First-principles data

We ran LAK on r2SCAN geometries on an O atom (bonded to 4 In; 3.21 Å from the defect) at an O vacancy holding one H (charge +1; as H on metal; the missing O was bonded to 1 In and 2 Zn; nearest metals Zn at 2.0 Å, In at 2.1 Å, Zn at 2.3 Å, Ga at 2.8 Å and Ga at 3.0 Å) in amorphous InGaZnO4 (remark: such values missed their lab check; a learned potential made the glass) and found that its C_Q(¹⁷O) is 3.77 MHz.